When a complex of a vacant Ga site and the H interstitial in GaP (charge 0, spin 1, about C3v symmetry, nucleus: Ga with 4 P at 2.36 to 2.38 Å, 2.36 Å from the atom with the most spin, mean of 6 alike) is calculated with r²SCAN on HSE06 geometries, the Voronoi atomic spin population ρ is 0.015 electrons. We ran HSE06 on r²SCAN geometries on an O atom (bonded to 3 Ga; 3.03 Å from the defect) at interstitial H (charge +1; as a hydroxyl; nearest metals Ga at 2.3 Å, Zn at 2.5 Å, Zn at 2.5 Å, Ga at 2.9 Å and Ga at 3.1 Å) in amorphous GaZnO_x (Ga/Zn = 2/1) (remark: such values missed their lab check; a learned potential made the glass) and found that its electric quadrupole coupling constant C_Q of the O-17 nucleus is 5.42 MHz.